GGA-PBE predicts that K₂PtCl₆ (potassium hexachloroplatinate(IV)) (space group Fm3̄m) (on the lattice of K2PtBr6) has a hole mass (harmonic mean over directions) of 3.193 m_e.
GGA-PBE predicts that MnFePd (space group I4mm) has a volume of 13.1 Å³ per atom.